First-principles data

DFT-PBEsol predicts that CrO4S (space group C2/c) has a lowest Γ-point phonon frequency excluding acoustic modes (imaginary reported as negative) of 102.0 1/cm, a strong-absorption onset (α = 10 μm⁻¹) of 4.850 eV, a reflectance R at λ = 589 nm of 11.55 %, an optical constant n at 589 nm of 1.993, an optical extinction coefficient at a wavelength of 589 nm of 0.236 and an optical constant n at 193 nm of 1.754.
MACE-MPA-0 (machine-learned potential) predicts that Al3Ba2InO8 (space group P3) has a lowest Γ-point phonon frequency excluding acoustic modes (imaginary reported as negative) of -65.60 1/cm.
r2SCAN+D4 predicts that C6H6In2F2O4 (space group P-1) has a lowest Γ-point phonon frequency excluding acoustic modes (imaginary reported as negative) of 61.37 1/cm, a relative permittivity εr (electronic contribution, averaged over directions) of 3.077 and a long-wavelength refractive index n∞ averaged over polarisation directions of 1.754.
PET-OMAD-S (machine-learned potential) predicts that Ge2NbSi2W (space group C2/m) has a lowest Γ-point phonon frequency excluding acoustic modes (imaginary reported as negative) of 143.2 1/cm.
rigid-ion Morse (force field) predicts that O3Sr2Zn (space group P-3m1) has a lowest Γ-point phonon frequency excluding acoustic modes (imaginary reported as negative) of -63.06 1/cm.
DFT-HSE06 gives Hf2PtRe (space group P4/mmm) a lowest Γ-point phonon frequency excluding acoustic modes (imaginary reported as negative) of 99.00 1/cm.
PET-OMat-S (machine-learned potential) predicts that BaNb3O8 (space group C2/m) has a lowest Γ-point phonon frequency excluding acoustic modes (imaginary reported as negative) of 40.56 1/cm.
PET-OMat-S (machine-learned potential) predicts that CrN6Ru3Ta2 (space group C2/m) has a lowest Γ-point phonon frequency excluding acoustic modes (imaginary reported as negative) of -183.7 1/cm.
DFT-PBEsol predicts that Pb3S6Sn2Zn (space group C2/m) has a lowest Γ-point phonon frequency excluding acoustic modes (imaginary reported as negative) of -89.14 1/cm.
DFT (LDA) gives SnZn8 (space group I4/mmm) a lowest Γ-point phonon frequency excluding acoustic modes (imaginary reported as negative) of 74.88 1/cm.
rVV10 gives C2H9N4O4As (space group Cc) a lowest Γ-point phonon frequency excluding acoustic modes (imaginary reported as negative) of 34.02 1/cm.
CHGNet 0.3.0 (machine-learned potential) predicts that CdMg3N2O (space group P4/mmm) has a lowest Γ-point phonon frequency excluding acoustic modes (imaginary reported as negative) of -54.90 1/cm.
MACE-MPA-0 (machine-learned potential) predicts that LaAlGa2O6 (space group R-3) has a lowest Γ-point phonon frequency excluding acoustic modes (imaginary reported as negative) of 89.84 1/cm.
MACE-MPA-0 (machine-learned potential) gives Cd8SeTe7 (space group R3m) a lowest Γ-point phonon frequency excluding acoustic modes (imaginary reported as negative) of 13.83 1/cm.
DFT-PBEsol predicts that Ag3Cd2SbO6 (space group C2/m) has a lowest Γ-point phonon frequency excluding acoustic modes (imaginary reported as negative) of 33.71 1/cm.
DFT-r2SCAN predicts that Cu3In2Pd2 (space group C2/m) has a lowest Γ-point phonon frequency excluding acoustic modes (imaginary reported as negative) of 63.34 1/cm.
PET-OMAD-S (machine-learned potential) gives AlGa5N4P2 (space group R3) a lowest Γ-point phonon frequency excluding acoustic modes (imaginary reported as negative) of 107.2 1/cm.
DFT-PBEsol gives K2GeF6 (space group P-3m1) (+2.4% biaxial strain in the (0001) plane) a lowest Γ-point phonon frequency excluding acoustic modes (imaginary reported as negative) of 53.26 1/cm, a relative permittivity εr (electronic contribution, averaged over directions) of 2.072, a long-wavelength refractive index n∞ averaged over polarisation directions of 1.440 and an optical anisotropy Δn (ne − no) of -0.015. When unstrained K2GeF6 (P-3m1) is measured, the refractive index is 1.381 (at 589 nm, least principal value).
MACE-MPA-0 (machine-learned potential) predicts that Ba3Bi2Se7 (space group I4/mmm) has a lowest Γ-point phonon frequency excluding acoustic modes (imaginary reported as negative) of -46.69 1/cm.
PET-OMat-S (machine-learned potential) predicts that PbCdTe2 (space group R3m) has a lowest Γ-point phonon frequency excluding acoustic modes (imaginary reported as negative) of 16.90 1/cm.
PET-OMAD-S (machine-learned potential) gives Hf5Ru3 (space group P4/mmm) a lowest Γ-point phonon frequency excluding acoustic modes (imaginary reported as negative) of 49.07 1/cm.
MACE-MPA-0 (machine-learned potential) predicts that CoPtCu5 (space group R3m) has a lowest Γ-point phonon frequency excluding acoustic modes (imaginary reported as negative) of 41.44 1/cm.
PET-OMat-S (machine-learned potential) predicts that Co2Ga3V3 (space group P-62m) has a lowest Γ-point phonon frequency excluding acoustic modes (imaginary reported as negative) of 122.1 1/cm.
DFT-PBEsol predicts that FeTa4Zn (space group P4/mmm) has a lowest Γ-point phonon frequency excluding acoustic modes (imaginary reported as negative) of 55.56 1/cm.
MACE-MPA-0 (machine-learned potential) predicts that Mg6Co2Ag (space group P-3m1) has a lowest Γ-point phonon frequency excluding acoustic modes (imaginary reported as negative) of 66.08 1/cm.
MACE-MPA-0+D3(BJ) (machine-learned potential) predicts that Br3HSi (space group P63) has a lowest Γ-point phonon frequency excluding acoustic modes (imaginary reported as negative) of 32.44 1/cm.
PET-OMAD-S+D3(BJ) (machine-learned potential) predicts that C16H6Cl2N4 (space group P21/c) has a lowest Γ-point phonon frequency excluding acoustic modes (imaginary reported as negative) of 18.11 1/cm.
MACE-MPA-0 (machine-learned potential) predicts that Nb4W2CoNi (space group R-3m) has a lowest Γ-point phonon frequency excluding acoustic modes (imaginary reported as negative) of 95.13 1/cm.
MACE-MPA-0 (machine-learned potential) gives AgAl4IrSc2 (space group Amm2) a lowest Γ-point phonon frequency excluding acoustic modes (imaginary reported as negative) of 96.01 1/cm.
DFT-PBEsol gives AlCoLiNb (space group F-43m) a lowest Γ-point phonon frequency excluding acoustic modes (imaginary reported as negative) of 232.5 1/cm, a strong-absorption onset (α = 10 μm⁻¹) of 1.231 eV, a reflectance R at λ = 589 nm of 67.73 %, an optical constant n at 589 nm of 5.221, an optical extinction coefficient at a wavelength of 589 nm of 5.101 and an optical constant n at 193 nm of 1.589.
r2SCAN+rVV10 predicts that Bi2GeS7Sb2 (space group P-3m1) has a lowest Γ-point phonon frequency excluding acoustic modes (imaginary reported as negative) of -69.69 1/cm.
MACE-MPA-0 (machine-learned potential) predicts that Al2As3In3N2 (space group R3m) has a lowest Γ-point phonon frequency excluding acoustic modes (imaginary reported as negative) of 33.92 1/cm.